Simulation summary

At the DFT (r2SCAN) level, Hf5ZnSb3 (P63/mcm, #193) shows an energy of the highest-frequency phonon mode of 27 meV. According to DFT (r2SCAN), Y2ZrN3 (P-3m1, #164) has an energy of the highest-frequency phonon mode of 70 meV. At the DFT (r2SCAN) level, Nb4CuSi (P4/mcc, #124) shows an energy of the highest-frequency phonon mode of 52 meV. At the PBEsol+SOC level, La5PtSe4 (I4/mmm) shows an energy of the highest-frequency phonon mode of 23 meV. According to PBEsol on HSE06 bands+SOC, CB electrons in ordered AlSb0.75As0.25 (P-43m, #215) has an energy of the highest-frequency phonon mode of 43 meV. At the DFT (r2SCAN) level, Y2CuGa3 (P3m1, #156) shows an energy of the highest-frequency phonon mode of 29 meV. At the PBEsol+SOC level, LaBiS (P4/nmm, #129) shows an energy of the highest-frequency phonon mode of 31 meV. At the DFT (r2SCAN) level, SrPd (Cmcm) shows an energy of the highest-frequency phonon mode of 19 meV. According to DFT (r2SCAN), DyMg3 (Fm-3m, #225) has an energy of the highest-frequency phonon mode of 31 meV. At the DFT (r2SCAN) level, Nb2BN (Cmcm) shows an energy of the highest-frequency phonon mode of 92 meV. At the DFT (r2SCAN) level, Sr2PdPt2 (Immm) shows an energy of the highest-frequency phonon mode of 24 meV. At the DFT (r2SCAN) level, Sc4RhGa12 (Im-3m, #229) shows an energy of the highest-frequency phonon mode of 32 meV. At the PBEsol+SOC level, Mg3Pt2Au (P4/mmm, #123) shows an energy of the highest-frequency phonon mode of 43 meV. At the DFT (r2SCAN) level, CoGa4Al (I4/mcm, #140) shows an energy of the highest-frequency phonon mode of 53 meV. At the PBEsol+SOC level, ScAu2 (I4/mmm, #139) shows an energy of the highest-frequency phonon mode of 33 meV. At the DFT (r2SCAN) level, La2NiGa10 (I4/mmm, #139) shows an energy of the highest-frequency phonon mode of 32 meV.